Calculated properties

Zr2HfMg [P4/mmm, tetragonal] by DFT-r2SCAN → ε_2^inter(3 eV) 13, ε_2^inter(5 eV) 7.0
La6Pt3Ag [P21/m] by DFT-r2SCAN → average La Bader charge 1.28 e, average Pt Bader charge -2.07 e, average Ag Bader charge -1.46 e
HgSnSe [R3m] by r2SCAN+rVV10 → DOS effective mass m_d* of the conduction band 1.1 m₀, effective conduction band density of states (300 K) 3e+19 per cm³, energy of the next conduction band above the lowest one 1.01 eV, m_h* 0.77 m₀, hole DOS effective mass 5.0 m₀, VB effective density of states at 300 K 2.8e+20 per cm³
TiSeO3F2 [P2_1/c, monoclinic] by r2SCAN+rVV10 shifted to the HSE06 gap → 589 nm refractive index for polarization 26° off the c-axis 1.92, index of refraction at 589 nm along a principal axis tilted 48° from a 1.93, RI at 589 nm (along b) 2.08
AgTi2Zr [P4/mmm, tetragonal] by DFT-r2SCAN → shortest Ti–Ag bond length 2.89 Å, shortest Zr–Ti bond length 3.01 Å
IrRhLaO6 [P-31c, trigonal] by DFT-r2SCAN → size of the spin moment per rhodium atom with spin-orbit interaction included 0.36 Bohr magnetons, size of the spin moment per iridium atom with spin-orbit interaction included 0.80 Bohr magnetons, size of the spin moment per oxygen atom with spin-orbit interaction included 0.16 Bohr magnetons
CuAc2KO5 [P4/mbm, tetragonal] by DFT-r2SCAN → E_above_hull 7 meV atom⁻¹, cohesive energy of the solid 5.40 eV per atom, calculated density 7.26 g/cm^3, formation energy E_f calculated with spin–orbit coupling (SOC) -2.508 eV per atom
K3NbO9As2 [Pnma, orthorhombic] by DFT-HSE06 → calculated bandgap 5.01 eV
K2BaHgSb2 [Pmc21] by r2SCAN+rVV10 → shortest Hg–Sb bond length 2.96 Å, shortest K–Sb bond length 3.35 Å, shortest Ba–Sb bond length 3.49 Å
RhAg2Br6 [P-31m, trigonal] by r2SCAN+rVV10 → average Ag Bader charge 0.58 e, average Rh Bader charge 0.75 e, average Br Bader charge -0.32 e
C8H2Cl2N2O2 [Pnma, orthorhombic] by r2SCAN+rVV10 → energy separation between the two highest valence bands 0.00 eV
UPb3Tl2S6 [C2/m, monoclinic] by r2SCAN+rVV10 → calculated bandgap 1.00 eV
NbTiGeC [P-6m2, hexagonal] by DFT-r2SCAN → σ_abs/V for a small spherical nanoparticle in water at λ = 400–700 nm 14 μm²/μm³, σ_abs/V for a small spherical nanoparticle in water at λ = 700–1350 nm 6.1 μm²/μm³
Al2CuLa8 [C2/m, monoclinic] by DFT-r2SCAN → σ_abs/V for a small spherical nanoparticle in water at λ = 400–700 nm 15 μm²/μm³, σ_abs/V for a small spherical nanoparticle in water at λ = 700–1350 nm 3.9 μm²/μm³
Zr2AgAl [Pmmm] by DFT-r2SCAN → real part of the dielectric function at 633 nm -3.2, dielectric loss factor ε″ at 633 nm wavelength 16
Pd3Zr3Sb4 [I-43d, cubic] by DFT-r2SCAN → DOS effective mass m_d* of the conduction band 0.75 m₀, effective conduction band density of states (300 K) 1.6e+19 per cm³, energy of the next conduction band above the lowest one 0.00 eV, m_h* 1.3 m₀, hole DOS effective mass 7.2 m₀, VB effective density of states at 300 K 4.9e+20 per cm³
C13H17NO3SSe2 [P-1, triclinic] by r2SCAN+rVV10 → mean Bader basin volume V_Bader of C 9.3 Å3, mean Bader basin volume V_Bader of H 5.9 Å3, mean Bader basin volume V_Bader of O 16.5 Å3, mean Bader basin volume V_Bader of N 13.3 Å3, mean Bader basin volume V_Bader of Se 31.7 Å3, mean Bader basin volume V_Bader of S 5.6 Å3
C21H14F2O2 [P-1, triclinic] by r2SCAN+rVV10 → m_e* (16° from [101]) 2.8 m₀, electron effective mass m_e* at 17° from a 13 m₀, m_e* at 9° from the (010) plane normal 43 m₀
orthorhombic Ti4Bi4SrO15 by DFT-r2SCAN → E_above_hull 3 meV atom⁻¹, cohesive energy of the solid 5.54 eV per atom, calculated density 7.34 g/cm^3, formation energy E_f calculated with spin–orbit coupling (SOC) -2.449 eV per atom; vs lab value: density 7.4456 g/cm³ (orthorhombic, four-layer bismuth layer structure, ceramic, X-ray density, X-ray diffraction)
MnGe [P6_3/mmc, hexagonal] by DFT-r2SCAN → ρλ product along the least favorable axis 16.4 ×10⁻¹⁶ Ω m², spin polarisation of the current 61 %
pre-perovskite TiPbO3 [I4/m, tetragonal] by DFT-r2SCAN → band gap pressure coefficient -29.1 meV/GPa, calculated ∂E_g/∂(ln V) 1.77 eV, calculated slope of the minimum direct gap vs. ln(V/V_0) 1.77 eV, bulk modulus (K) 60.8 GPa; vs lab value: TiPbO3 (tetragonal perovskite, P4mm): bulk modulus 82.4 GPa (Birch-Murnaghan fit, K0' assumed 4.0, X-ray diffraction compression)
Mo2FeCsO8 [P-3m1, trigonal] by r2SCAN+U → m_e* 3.30 m₀
In3CdK3Br8 [R-3m, rhombohedral] by r2SCAN+rVV10 → electron mass m* in the basal (ab) plane 0.98 m₀, effective mass of electrons along the crystallographic c axis 1.1 m₀
Zr5Hf2Sc [I4/mmm, tetragonal] by DFT-r2SCAN → width of the hyperbolic region 0.00 eV, mean imaginary dielectric constant ε₂ due to interband transitions at wavelengths of 800 to 2500 nm 35